DFT results

Calculations on Zr4NbN4 (#87) with DFT-LDA yield a density of states within about 0.2 eV of the Fermi level of 0.357 states/eV per atom. With r2SCAN meta-GGA, we obtain for Mn4Co2GaSi (#115) (under biaxial strain of +2.4% in the (001) plane) (remark: doubtful: the run may have ended in a false, metastable or unconverged electronic or spin state) a density of states within about 0.2 eV of the Fermi level of 0.728 states/eV per atom, a spin polarisation near the Fermi level of -16.28 % and a largest spin moment on one atom of 2.995 μB. With HSE06 hybrid DFT, we obtain for Pt4CoAl5 (#123) (shear strain of +1.5% between the [001] and [100] directions) a density of states within about 0.2 eV of the Fermi level of 0.258 states/eV per atom, a spin polarisation near the Fermi level of 2.20 % and a largest spin moment on one atom of 1.447 μB. With HSE06 hybrid DFT, we obtain for InB4P3As2 (#160) a density of states within about 0.2 eV of the Fermi level of 0.116 states/eV per atom. Calculations on CrCu5As (#123) with r2SCAN meta-GGA (remark: not the ground state) yield a density of states within about 0.2 eV of the Fermi level of 0.479 states/eV per atom, a spin polarisation near the Fermi level of 6.19 % and a largest spin moment on one atom of 3.335 μB. Calculations on SnBiS (#12) with r²SCAN+rVV10 yield a density of states within about 0.2 eV of the Fermi level of 0.215 states/eV per atom. Calculations on Lu2ZnSi2 (#71) with DFT (PBEsol) yield a density of states within about 0.2 eV of the Fermi level of 0.590 states/eV per atom. With r2SCAN meta-GGA, we obtain for TaFeGa5 (#123) (biaxially strained by -2.25% in the (001) plane, cell otherwise fixed) (remark: doubtful: the k-mesh, or the interpolation on it, may be too coarse) a density of states within about 0.2 eV of the Fermi level of 0.419 states/eV per atom. Calculations on SrPd2GeP (#107) with DFT (PBEsol) yield a density of states within about 0.2 eV of the Fermi level of 0.454 states/eV per atom. Calculations on Ti2BiAs (R-3m) (on the lattice of Zr2BiAs) with r²SCAN+rVV10 yield a density of states within about 0.2 eV of the Fermi level of 0.774 states/eV per atom and a mean Fermi velocity of 2.405 10⁵ m/s. With DFT (PBEsol), we obtain for Mn2CrGeS6 (#146) (uniaxial strain ε = +4.5% along [0001]) a density of states within about 0.2 eV of the Fermi level of 0.535 states/eV per atom, a spin polarisation near the Fermi level of -61.93 %, a largest spin moment on one atom of 2.389 μB, an energy relative to the unstrained cell of 10.90 meV/atom and a uniaxial stress, positive in tension of 4.978 GPa. Calculations on U2CoC2 (#139) with MGGAC yield a density of states within about 0.2 eV of the Fermi level of 1.241 states/eV per atom. With r2SCAN meta-GGA, we obtain for Ti3CoPd2Ge3 (#38) (under biaxial strain of -0.5% in the (001) plane) a density of states within about 0.2 eV of the Fermi level of 0.754 states/eV per atom, an energy relative to the unstrained cell of 0.674 meV/atom and a mean in-plane stress, positive in tension of -1.285 GPa. Calculations on PdSi2 (#139) with DFT-LDA yield a density of states within about 0.2 eV of the Fermi level of 0.445 states/eV per atom and a mean Fermi velocity of 7.102 10⁵ m/s. With r2SCAN meta-GGA, we obtain for Mn3Pt2Fe3 (#166) (remark: not the ground state) a density of states within about 0.2 eV of the Fermi level of 0.431 states/eV per atom, a spin polarisation near the Fermi level of -29.96 % and a largest spin moment on one atom of 3.984 μB. With r2SCAN meta-GGA, we obtain for TiTa2Ge6 (#21) a density of states within about 0.2 eV of the Fermi level of 0.263 states/eV per atom.